Computed values

- Zn2F3I [Cm]: r2SCAN+rVV10 harmonic mean of the directional hole effective masses 1.136 m₀
- HgZnS2 [Pmn21]: GGA-PBEsol (remark: doubtful) harmonic mean of the directional hole effective masses 0.196 m₀
- Zn2BiSbO6 [R-3, no. 148]: r2SCAN+D3(BJ) harmonic mean of the directional hole effective masses 1.213 m₀
- Ba3SrSn2S8 [C2]: r²SCAN harmonic mean of the directional hole effective masses 0.788 m₀, maximum zone-centre phonon frequency ω_max of the modelled cell 354.7 1/cm, mixing enthalpy with respect to Ama2 Sr2SnS4 and Ama2 Ba2SnS4 -1.281 meV per atom
- NaSrCaInBr6 [R3, no. 146]: DFT-LDA (remark: doubtful: it relaxed to a cell whose proportions differ from the given one's by over 8%) harmonic mean of the directional hole effective masses 2.045 m₀
- BeCdSn2As4 [I-4]: r²SCAN harmonic mean of the directional hole effective masses 0.097 m₀
- In2AlGaSSe3 [Cm]: rMS-RPBEl harmonic mean of the directional hole effective masses 0.434 m₀
- Rb2P3N3 [Fmmm]: r2SCAN+D3(BJ)-ATM (remark: doubtful) harmonic mean of the directional hole effective masses 0.451 m₀